* gaseous SiF3(OSiMe3), name: trifluoro(trimethylsiloxy)silane: G0W0@ωB97X-D3(BJ)//ωB97X-D3(BJ) (remark: not checked against measurements) BE of occupied level 16 (levels counted from the highest, degeneracies grouped) 20.3 eV, BE of occupied level 17 (levels counted from the highest, degeneracies grouped) 22.5 eV, BE of occupied level 18 (levels counted from the highest, degeneracies grouped) 23.5 eV, BE of occupied level 19 (levels counted from the highest, degeneracies grouped) 31.5 eV, BE of occupied level 20 (levels counted from the highest, degeneracies grouped) 37.7 eV, BE of occupied level 21 (levels counted from the highest, degeneracies grouped) 38.5 eV